Calculated properties

When tetragonal Mn$_2$PdNi$_9$ intermetallic (#123) is calculated with SevenNet-l3i5 (machine-learned potential), the C$_{44}$ is 93.39 GPa and the polycrystalline Poisson's ratio ν (Hill average) is 0.330.

We ran hybrid DFT (HSE06) on the (001) surface of EuMoO4 (I41/a) (11.5 Å film) and found that its EA is 3.86 eV.

When cubic LiNbCoAl intermetallic (#216) is calculated with DFT (LDA), the theoretical bandgap energy is 0.43 eV.

We ran hybrid DFT (HSE06) on Zn-site Pd ($\mathrm{Pd_{Zn}}$) in hexagonal titanium zinc nitride Ti$_2$ZnN (#194) (1 in 8) and found that its ΔE$_{sub}$ is -0.51 eV.

When a sheet of VSn2Se6 (R-3) (1 layer) is calculated with r2SCAN+D3(BJ), the E$_f$ is -0.40 eV atom⁻¹.

We ran DFT-PBEsol on a neutral native Hf interstitial ($\mathrm{Hf_{i}}$) in orthorhombic strontium hafnium nitride SrHf$_2$N$_3$ (#71) (30-atom cell, from the pure elements) and found that its defect formation enthalpy ΔH$_f$ is 5.50 eV.

We ran DFT-PBEsol on Ag3Au (Pmmn) and found that its density of states N(E) averaged over approximately E$_F$ ± 0.4 eV is 0.276 states/eV per atom.

We ran hybrid DFT (HSE06) on Ti substituting for Ta in TaNb5C3 (R3) (1 in 4) and found that its ΔE$_{sub}$ is -0.06 eV.

When the orthorhombic radium palladium oxide Ra$_2$PdO$_3$ (010) surface (#71) (8.2 Å film) is calculated with DFT (LDA) (remark: doubtful: it includes the strain energy of another functional's geometry), the surface energy is 0.99 J/m².

When Nb3W2Mo4 (P-3m1) is calculated with hybrid DFT (HSE06), the density of states N(E) averaged over approximately E$_F$ ± 0.4 eV is 0.421 states/eV per atom.

We ran hybrid DFT (HSE06) on Cd substituting for In (next to 4 As) in In3Ga4P3As4 (R3m) (1 in 9) (remark: doubtful: it includes the strain energy of another functional's geometry) and found that its ΔE$_{sub}$ is 0.92 eV.

We ran DFT (r2SCAN) on a neutral He interstitial in CaPdAs2 (P21/m) (32-atom cell, from the pure elements) and found that its defect formation enthalpy ΔH$_f$ is 1.17 eV.

We ran PET-OMat-S (machine-learned potential) on a (10-10) slab of trigonal Sc$_2$Rh$_3$Ga intermetallic (#164) (11.4 Å film) and found that its surface energy is 1.74 J/m².

We ran DFT (r2SCAN) on a neutral Th monovacancy ($\mathrm{V_{Th}}$) in monoclinic lithium thorium thallium sulfide Li$_2$ThTl$_2$S$_4$ (#12) (36-atom cell) and found that its theoretical largest spacing between adjacent energy levels near the Fermi level is 1.120 eV and its theoretical energy gap between occupied and unoccupied states is 1.120 eV.

When tetragonal Ti$_2$Ta$_5$ intermetallic (#139) is calculated with EAM (force field), the lowest optical-branch frequency at the BZ center (negative for an imaginary mode) is 62.31 1/cm.

We ran hybrid DFT (HSE06) on As-site Ge ($\mathrm{Ge_{As}}$) (site 2 of 2) in trigonal Ga$_3$As$_2$Sb (#157) (1 in 12) (remark: doubtful) and found that its ΔE$_{sub}$ is 1.33 eV.

When monoclinic aluminum gallium sulfide AlGaS$_3$ (#9) is calculated with DFT (r2SCAN), the E$_f$ is -1.02 eV atom⁻¹.

We ran DFT (r2SCAN) on Zn-site Ca ($\mathrm{Ca_{Zn}}$) (site 2 of 2) in 4H-zinc sulfide (1 in 16) and found that its ΔE$_{sub}$ is -1.54 eV.

When Ag2SiTe3 (Imm2) is calculated with mBEEF (remark: doubtful: it includes the strain energy of another functional's geometry), the E$_f$ is -0.13 eV atom⁻¹.

We ran PET-MAD-S 1.6 (machine-learned potential) on the monoclinic strontium lanthanum oxide SrLaO$_4$ (010) surface (#8) (10.1 Å film) and found that its surface energy is 0.86 J/m².

We ran r2SCAN+rVV10 on Pt-site Al ($\mathrm{Al_{Pt}}$) in cubic Pt$_3$In$_8$Ga intermetallic (#221) (1 in 6) and found that its density of states N(E) averaged over approximately E$_F$ ± 0.4 eV is 0.306 states/eV per atom.

We ran PET-OMat-S (machine-learned potential) on Ir-site Ag ($\mathrm{Ag_{Ir}}$) in hexagonal Mg$_3$Ir$_3$ZnGa$_2$ intermetallic (#189) (1 in 9) and found that its ΔE$_{sub}$ is 0.94 eV.

We ran hybrid DFT (HSE06) on a (100) slab of monoclinic NiAgZn$_4$ intermetallic (#12) (4.3 Å film) and found that its density of states N(E) averaged over approximately E$_F$ ± 0.2 eV is 0.425 states/eV per atom.

We ran mBEEF on trigonal strontium zirconium lead oxide Sr$_3$Zr$_2$PbO$_9$ (#164) and found that its E$_f$ is -3.00 eV atom⁻¹.